DFT results

WB contact on GaAs(001) by r2SCAN with HSE06 band edges (remark: this method failed its lab check) → electron barrier height 0.87 eV, hole barrier height 0.35 eV
MoSi$_2$(110) contact on Si(111) by r2SCAN (remark: an idealized interface; this method failed its lab check) → barrier height for electrons (Φ$_B$,n) 0.31 eV, Schottky barrier height for holes 0.47 eV
I4/mmm WSi2(110) on P-3m1 SnSe2(0001) by r2SCAN+rVV10 with HSE06 band edges (remark: this method failed a lab check: a barrier's change between two metals on one substrate) → electron barrier height 0.05 eV, hole barrier height 1.22 eV
tetragonal Sn(100) on an orthorhombic ThS$_2$(100) substrate by r2SCAN+rVV10 with HSE06 band edges (remark: this method failed a lab check: a barrier's change between two metals on one substrate) → electron barrier height -0.21 eV, hole barrier height 1.85 eV
tetragonal Sr$_2$Nb$_5$O$_9$(001) on a cubic ZnSe(110) substrate by r2SCAN+rVV10 with HSE06 band edges (remark: this method failed a lab check: a barrier's change between two metals on one substrate) → electron barrier height -0.41 eV, hole barrier height 2.75 eV
TiSi$_2$(010) (Cmcm) on a monoclinic NdS$_2$(100) substrate by r2SCAN+rVV10 with HSE06 band edges (remark: this method failed a lab check: a barrier's change between two metals on one substrate; 4f levels left out) → electron barrier height -0.34 eV, hole barrier height 1.36 eV
LaIr2 on InAs(110) by r2SCAN with HSE06 band edges (remark: this method failed its lab check) → electron barrier height -0.67 eV, hole barrier height 0.92 eV
HfB$_2$ contact on AlGaAs$_2$(110) by r2SCAN with HSE06 band edges (remark: this method failed a lab check: a barrier's change between two contacts on one III–V crystal; this method failed a lab check: a barrier's change between two nitrides or other such compounds on Si or Ge) → electron barrier height 0.62 eV, hole barrier height 1.12 eV
ZrRh$_3$ contact on AlN(10$\bar{1}$0) by r2SCAN with HSE06 band edges (remark: this method failed its lab check) → electron barrier height 2.98 eV, hole barrier height 2.63 eV
YRh on AlN(000-1) by r2SCAN with HSE06 band edges (remark: this method failed its lab check) → electron barrier height 2.76 eV, hole barrier height 2.85 eV
the interface of Y3Si5(0001) on Si(111) by HSE06 (remark: an idealized interface; the same calculation in r2SCAN failed its lab check) → barrier height for electrons (Φ$_B$,n) 0.19 eV, Schottky barrier height for holes 0.96 eV
Zr$_5$Si$_3$ contact on SiGe(001) by r2SCAN with HSE06 band edges → electron barrier height 0.51 eV, hole barrier height 0.52 eV